Compound	Space group	Case	experiment	Method	Remark	Result
Zn3Tl3AlGa2O12	Cm, No. 8	-	-	WC	doubtful: it includes the strain energy of another functional's geometry	enthalpy of mixing ΔH_mix from the R3m end members ZnTlGaO4 and ZnTlAlO4 -1.531 meV atom⁻¹
MgAl2H8	P-3m1, No. 164	-	-	DFT (r2SCAN)	-	computed smallest direct gap 5.614 eV
Nb2CN (10-10) surface	R-3m, No. 166	t_film = 5.4 Å	-	DFT (PBEsol)	-	vacuum work function 4.3 eV
rock-salt TaC	Fm-3m	(110) surface, 6.3 Å film	-	DFT (PBEsol)	-	average nearest-neighbour interatomic distance 2.127 Å; slab thickness d between the centres of the outermost atoms 4.725 Å; minimum interatomic distance 2.085 Å
MnBi2Te4	R-3m	sheet, 1 layer	-	DFT-LDA	-	magnetization M 0.7 Bohr magnetons per atom
ZrSSe	P-3m1, No. 164	two-dimensional crystal, 1L	-	DFT-LDA	-	energy of cleavage 0.2 J/m²
Si6Ge5Sn	P3m1	-	-	DFT (PBE)	-	bulk modulus K 68 GPa
zinc-blende AlAs	-	-	longitudinal speed of sound 5.7 km/s (approximate, derived from GaAs/AlAs superlattice line frequencies with elastic model, along growth axis, Raman folded acoustic phonons), Debye temperature 416 K (single crystal)	PBE+D3	-	isotropic aggregate V_P 5.853 km s⁻¹; speed of sound (shear waves, polycrystal) 3.336 km s⁻¹; Θ_D (elastic) 385.1 K
SnGe	R-3m, No. 166	Sb_{Sn} center, on 1 of 14 sublattice sites	-	MACE-MPA-0 (machine-learned potential)	-	substitutional energy 0.1 eV
Ta2NbP3	-	(10-10) film, about 10 Å thick ({11-20} on the underlying hexagonal axes), with W for the outermost Ta	-	DFT-LDA	-	density of states within about 0.2 eV of the Fermi energy 0.639 states/eV per atom
fcc Pd (110) surface	-	t_film = 11.1 Å	-	DFT (PBE)	-	average nearest-neighbour interatomic distance 2.732 Å; slab thickness d between the centres of the outermost atoms 9.590 Å; minimum interatomic distance 2.711 Å
InGa2As3	Imm2, No. 44	-	-	SevenNet-0+D3(BJ) (machine-learned potential)	-	volume per atom 25 Å3/atom
MgSiO3	R3c	-	MgSiO3 (enstatite, Pbca): formation enthalpy -1545 kJ/mol (298 K)	SevenNet-l3i5+D3(BJ) (machine-learned potential)	-	formation enthalpy -2.7 eV atom⁻¹
Sb8S6Te5Se	Pm, No. 6	-	-	MACE-MPA-0+D3(BJ) (machine-learned potential)	-	formation enthalpy -0.2 eV atom⁻¹
C14 ScMn2 (10-10) surface	P63/mmc, No. 194	t_film = 8.4 Å	-	DFT (PBEsol)	doubtful	vacuum work function 3.3 eV
BaCaZrTiO6	F-43m	-	-	DFT (r2SCAN)	doubtful	hole effective mass m_h* harmonically averaged over directions 1.245 m_e
Bi3SbSe3Te3 (010) surface	Cm, No. 8	t_film = 8.5 Å	-	DFT (PBEsol)	-	computed smallest direct gap 0.918 eV
PbBr2	Pnma	sheet, 1 layer	-	r²SCAN+rVV10	-	valence band maximum below the vacuum level 7.3 eV
BiSbTe3	R3m, No. 160	two-dimensional crystal, 2L	-	PBE+D3(BJ)	-	energy of cleavage 0.5 J/m²
Si4CGe3	Amm2	P substituting for Ge (site 2 of 2), 1 in 12	-	AM05	-	density of states within about 0.4 eV of the Fermi energy 0.130 states/eV per atom
Mn2CoNi (110) surface	P4/mmm, No. 123	t_film = 4.0 Å	-	DFT (PBEsol)	-	γ_surf 2.4 J/m²
NiFe	P4/nmm	(100) surface, 6.2 Å film	-	DFT (PBE)	-	magnetization M 1.7 Bohr magnetons per atom
Al3In5Ga2As4Sb6	Pm	-	-	DFT (r2SCAN)	-	average nearest-neighbor distance around In (CN = 4) 2.718 Å; average nearest-neighbor distance around Al (CN = 4) 2.611 Å
Ti2GaAl	Cmmm, No. 65	V_{Al}^{0} center, pure-element reservoirs, 32-atom supercell	-	PET-OMAD-S (machine-learned potential)	-	defect formation enthalpy ΔH_f 2.5 eV
Sc4InN5	R-3m	neutral F interstitial, 30-atom cell	-	DFT (PBE)	doubtful	M_tot per cell 0.321 μ_B; highest spin magnetic moment among all atomic sites 0.072 μ_B
Rb2Zn3GeAs4	C222	-	-	PBE+D3(BJ)	-	density of states within about 0.4 eV of the Fermi energy 0.145 states/eV per atom
CaH2O2	P-3m1, No. 164	two-dimensional crystal, 2L	-	r²SCAN+D3(BJ)	-	computed E_gap 4.5 eV
C40 VSi2 (0001) surface	P6422, No. 181	t_film = 8.5 Å	-	MACE-MPA-0 (machine-learned potential)	-	γ_surf 1.9 J/m²
orthorhombic NiGe (001) surface	Pnma, No. 62	t_film = 5.8 Å	-	DFT (PBE)	-	average nearest-neighbour interatomic distance 2.353 Å; slab thickness d between the centres of the outermost atoms 4.578 Å; minimum interatomic distance 2.334 Å
AsSb3Se3Te3	Cm, No. 8	Te_{Se}^{0} center (next to 3 As and 3 Sb), 30-atom host supercell	-	PBE+D3(BJ)	-	computed E_LUMO − E_HOMO 0.101 eV
HfPdSi	Pnma, No. 62	-	-	DFT (PBEsol)	-	formation enthalpy -1.0 eV atom⁻¹
wurtzite MgSe (11-20) surface	P63mc, No. 186	t_film = 4.2 Å	-	DFT (r2SCAN)	doubtful: it includes the strain energy of another functional's geometry	γ_surf 0.5 J/m²